Calculated properties

The reaction O-H* + Ru(EtCp)(dmpd) → O-Ru(EtCp)* + Hdmpd (Ru(EtCp)(dmpd) = (2,4-dimethylpentadienyl)(ethylcyclopentadienyl)ruthenium) at a full inhibitor layer of trimethoxy(propyl)silane (bound by Si(nPr)(OMe)3 + H* → SiC5H13O2* + CH4O; 2.8 per nm²) on amorphous SiO2 with 4.1 OH per nm² (1.45 nm² cell) was studied in HSE06-D3(BJ)//r2SCAN+rVV10 (remark: not checked against measurements; from a constrained structure, not a true saddle; one patch of a glass that a learned potential made; the slab has a lower form), where its saddle-point energy relative to the isolated reactants equals 3.75 eV, its activation barrier from the adsorbed state equals 4.43 eV and its TS energy on the inhibited surface relative to that on the uninhibited surface, each at its best site equals 4.31 eV.
The reaction O-H* + HfCl4 → O-HfCl3* + HCl at a full inhibitor layer of butanethiol (bound by BuSH + OH* → C4H9S* + H2O; 3.1 per nm²) on amorphous Ta2O5 surface bearing 4.7 OH groups per nm² (1.27 nm² cell) was studied in r2SCAN+rVV10 (remark: not checked against measurements; an unconfirmed saddle; one patch of a glass that a learned potential made; the slab has a lower form), where its saddle-point energy relative to the isolated reactants equals -0.68 eV, its activation barrier from the adsorbed state equals 0.87 eV and its TS energy on the inhibited surface relative to that on the uninhibited surface, each at its best site equals 0.70 eV.
The reaction MoO2Cl2 → MoO2Cl* + Cl* at a full inhibitor layer of butylphosphonic acid (bound by BuPO3H2 → PC4H10O3* + ½ H2; 5.6 per nm²) on clean TiN(100) (1.78 nm² cell) was studied in r2SCAN+rVV10 (remark: not checked against measurements; from a constrained structure, not a true saddle; its electronic state is in doubt), where its saddle-point energy relative to the isolated reactants equals 5.66 eV, its activation barrier from the adsorbed state equals 6.18 eV and its TS energy on the inhibited surface relative to that on the uninhibited surface, each at its best site equals 9.61 eV.
Within ωB97M-V//r2SCAN+rVV10, the reaction O-H* + Hf(NMe2)4 → O-Hf(NMe2)3* + HNMe2 (Hf(NMe2)4 = tetrakis(dimethylamido)hafnium) at a full inhibitor layer of bis(dimethylamino)dimethylsilane (bound by SiMe2(NMe2)2 + H* → SiC4H12N* + C2H7N; 1.8 per nm²) on amorphous Al2O3 surface bearing 7.2 OH groups per nm² (1.11 nm² cell) (remark: not checked against measurements; one patch of a glass that a learned potential made; the slab has a lower form; the top may be a constrained point on the way into the layer) is found to have a saddle-point energy relative to the isolated reactants of -0.51 eV and an activation barrier from the adsorbed state of 0.21 eV.
The reaction [C4H10O3P]* + Mo(PhEt)2 → [C4H10O3P]Mo(PhEt)* + PhEt (Mo(PhEt)2 = bis(ethylbenzene)molybdenum) at a full inhibitor layer of butylphosphonic acid (bound by BuPO3H2 → PC4H10O3* + ½ H2; 5.4 per nm²), less one molecule per cell, on bare W(110) (1.48 nm² cell) was studied in r2SCAN+rVV10 (remark: not checked against measurements; from a constrained structure, not a true saddle; the reference layer relaxed to a lower form), where its saddle-point energy relative to the isolated reactants equals 2.76 eV and its activation barrier from the adsorbed state equals 3.38 eV.
The reaction Ru(acac)2(CO)2 → C12H13O6Ru* + H* (by C-H scission; Ru(acac)2(CO)2 = bis(acetylacetonato)dicarbonylruthenium) on bare Ru(0001) (1.57 nm² cell) was studied in optB88-vdW//r2SCAN+rVV10 (remark: r2SCAN+rVV10 missed its lab check on barriers), where its saddle-point energy relative to the isolated reactants equals -2.57 eV.
Within optB88-vdW//r2SCAN+rVV10, the reaction Mo(CO)6 → Mo(CO)5* + CO* at a full inhibitor layer of isopropanol (bound by iPrOH → C3H7O* + ½ H2; 3.9 per nm²), less one molecule per cell, on clean (110) facet of Mo (1.54 nm² cell) (remark: not checked against measurements; from a constrained structure, not a true saddle; the inhibitors move aside, over an unknown barrier) is found to have a saddle-point energy relative to the isolated reactants of -4.12 eV and a TS energy on the inhibited surface relative to that on the uninhibited surface, each at its best site of 0.19 eV.
The reaction Ru(dmbd)(CO)3 → Ru(dmbd)(CO)2* + CO* (Ru(dmbd)(CO)3 = tricarbonyl(2,3-dimethylbutadiene)ruthenium) at a full inhibitor layer of 3-hexyne (bound by hexyne → C6H9* + ½ H2; 2.7 per nm²), less one molecule per cell, on clean (111) facet of Cu (1.48 nm² cell) was studied in r2SCAN+rVV10 (remark: not checked against measurements; the inhibitors move aside, over an unknown barrier; the top may be a constrained point on the way into the layer), where its saddle-point energy relative to the isolated reactants equals 0.07 eV.
Within r2SCAN+rVV10, the reaction [C6H5S]* + MoO2Cl2 → Cl* + [C6H5S]MoO2Cl at a full inhibitor layer of benzenethiol (bound by PhSH + NH2* → C6H5S* + NH3; 3.4 per nm²), less one molecule per cell, on amorphous Si3N4 film surface with NH2 and NH site densities of 4.3 and 4.3 nm⁻², respectively (1.16 nm² cell) (remark: not checked against measurements; its edge-sharing tetrahedra may be unusually reactive; one patch of a glass that a learned potential made; the slab has a lower form) is found to have a saddle-point energy relative to the isolated reactants of 1.10 eV, an activation barrier from the adsorbed state of 2.13 eV, a ΔE_rxn (separated reactants → adsorbed products) of -0.77 eV and a reaction energy to the fully separated products, referenced to the separated reactants of 0.08 eV.
The reaction HfCl4 → HfCl3* + Cl* at a full inhibitor layer of HCOOH (bound by HCOOH + OH* → CHO2* + H2O; 6.7 per nm²), less one molecule per cell, on amorphous HfO2 surface bearing 6.7 OH groups per nm² (1.19 nm² cell) was studied in ωB97M-V//r2SCAN+rVV10 (remark: not checked against measurements; from a constrained structure, not a true saddle; one patch of a glass that a learned potential made), where its saddle-point energy relative to the isolated reactants equals -0.82 eV, its activation barrier from the adsorbed state equals 0.56 eV and its TS energy on the inhibited surface relative to that on the uninhibited surface, each at its best site equals 1.73 eV.
The reaction Si-O + NH3 → Si-NH2 + H-O of one molecule with one Si-O bond in porous organosilica glass (SiCOH) with Me/Si = 2/3 (simulation cell: Si27C18O45H54) (at one 1.62 Å bond picked as typical, with the attacked Si bonded to 3 O and 1 C, and the leaving O to 2 Si at an angle of 152° to the bond) was studied in r2SCAN on r2SCAN+rVV10 geometries (remark: barely checked against measurements; the glass is a bond-switching model; probably about 0.2 eV too low, to judge by coupled cluster on molecules), where its ETS (vs. free gas + empty glass) equals 1.72 eV and its transition-state energy above the molecule's lowest state beside the bond equals 1.93 eV.
Within rev-vdW-DF2 on r2SCAN+rVV10 geometries, the reaction Si-O + H2O → Si-OH + H-O of one molecule with one Si-O bond in a-Zn2SiO4 (mean over 3 typical bonds) (remark: barely checked against measurements; a learned potential made the glass; probably about 0.2 eV too low, to judge by coupled cluster on molecules; the search is unsure in glasses with a metal; at some sites the attacked bond doesn't fully break; at some sites it includes a lasting rearrangement of the glass) is found to have an ETS (vs. free gas + empty glass) of 1.36 eV.